B2PSb in P3m1
functional: DFT-PBE
lattice constant a: 3.464 Å
unit-cell edge length c: 5.764 Å

B4 magnesium monoxide
functional: SevenNet-0 (machine-learned potential)
E$_{form}$: -2.65 eV atom⁻¹
lab value: MgO (Fm-3m): formation enthalpy -601.6 kJ/mol (298 K, microcrystal)

tetragonal titanium(II) hydride, oxygen atom occupying a hydrogen lattice site, with 12.5% oxygen
functional: DFT (r2SCAN)
lattice constant a: 3.187 Å
unit-cell edge length c: 4.482 Å
avg. dopant–NN distance (10 neighbors): 2.135 Å
change in average atomic volume: 6.493 %

(110) zinc blende cadmium monoxide surface, slab thickness = 7.3 Å
functional: DFT-PBE
ionization energy: 5.68 eV

TiTaC$_{2}$ in R-3m, neutral interstitial oxygen atom, 28-atom simulation cell, with respect to the elemental phases
functional: DFT-PBE
remark: doubtful: it includes the strain energy of another functional's geometry
formation enthalpy: 2.57 eV

tetrataenite (NiFe), neutral nickel on the iron site, 32-atom supercell
functional: r2SCAN+rVV10
electronic density of states near the Fermi level (within about 0.4 eV): 0.571 states/eV per atom
spin polarisation near the Fermi level: -55.90 %
net spin magnetization integrated over the cell: 53.9 Bohr magnetons
largest local magnetic moment (spin contribution): 2.965 Bohr magnetons

TiP (titanium(III) phosphide) in P6$_{3}$/mmc, neutral interstitial hydrogen atom, 32-atom supercell
functional: DFT-PBE
electronic density of states near the Fermi level (within about 0.4 eV): 0.388 states/eV per atom

(100) MnGaGe surface in P4/nmm, slab thickness = 9.9 Å
functional: DFT (LDA)
electronic density of states near the Fermi level (within about 0.2 eV): 0.530 states/eV per atom
spin polarisation near the Fermi level: -18.65 %
largest local magnetic moment (spin contribution): 2.510 Bohr magnetons

ordered Hf$_{0.75}$Zr$_{0.25}$NbN$_{2}$ in P-6m2
functional: PET-MAD-S 1.6 (machine-learned potential)
compression modulus: 238 GPa

PbBr2 in Pnma, sheet, 1 layer
functional: HSE06@PBE
ionization energy: 7.62 eV

(001) FeB-type YNi surface in Pnma, slab thickness = 8.2 Å
functional: DFT-PBE
electronic density of states near the Fermi level (within about 0.2 eV): 0.757 states/eV per atom

BeO in P42/mnm, N substituting for O, 6.25% N
functional: DFT-PBEsol
net spin magnetization integrated over the cell: 1 Bohr magnetons
largest local magnetic moment (spin contribution): 0.488 Bohr magnetons

(11-20) ordered In$_{0.5}$Ga$_{0.5}$Te surface in R-3m, slab thickness = 6.3 Å
functional: r2SCAN+SOC
remark: doubtful: it includes the strain energy of another functional's geometry
surface energy γ: 0.29 J/m2

NaLi$_{2}$Sc$_{3}$N$_{3}$Cl$_{3}$ in Cm
functional: DFT (r2SCAN)
cell volume per atom: 14.9 Å3/atom

NbWS4 in Cm, sheet, 1 layer
functional: DFT (LDA)
work function φ: 6.19 eV

(100) Pt$_{2}$InAs surface in Pmn2$_{1}$, slab thickness = 3.7 Å
functional: MACE-MPA-0 (machine-learned potential)
surface energy γ: 0.60 J/m2

ordered Sb$_{2}$Se$_{0.5}$Te$_{2.5}$ in P2/m, nanosheet, 3L
functional: RPBE+D3
electron band mass: 0.10 m0

(11-20) CaHgF$_{2}$I$_{2}$ surface in R-3m, slab thickness = 7.8 Å
functional: DFT-PBEsol
CBM depth below vacuum: 4.04 eV

Ga$_{2}$NAs in P3m1, neutral arsenic vacancy, 36-atom simulation cell, with respect to the elemental phases
functional: DFT-PBE
formation enthalpy: 0.36 eV

orthorhombic BaCl2 in Pnma
functional: DFT (LDA)
remark: doubtful: it includes the strain energy of another functional's geometry
E$_{form}$: -2.78 eV atom⁻¹
lab value: formation enthalpy -2.966 eV/atom

ordered In$_{0.5}$Ga$_{0.5}$Se in Pm
functional: PBE+D3(BJ)
calculated minimum direct band gap: 0.474 eV

L10 NiPt in P4/mmm, (101) surface, 4.3 Å film
functional: DFT-PBE
electronic density of states near the Fermi level (within about 0.2 eV): 1.794 states/eV per atom
spin polarisation near the Fermi level: -60.34 %
largest local magnetic moment (spin contribution): 0.832 Bohr magnetons

2H-carborundum in P6$_{3}$mc, nitrogen atom occupying a carbon lattice site, (0001)-oriented, in-plane biaxial strain of -0.75%, 1 of 18 sites doped
functional: DFT-PBEsol
lattice constant a: 3.052 Å
unit-cell edge length c: 5.044 Å
avg. dopant–NN distance (4 neighbors): 1.901 Å
change in average atomic volume: -0.210 %

VNbO$_{4}$ in P-42$_{1}$m
functional: SevenNet-l3i5 (machine-learned potential)
elastic stiffness c44: 9.86 GPa
Poisson's ratio (Hill): 0.405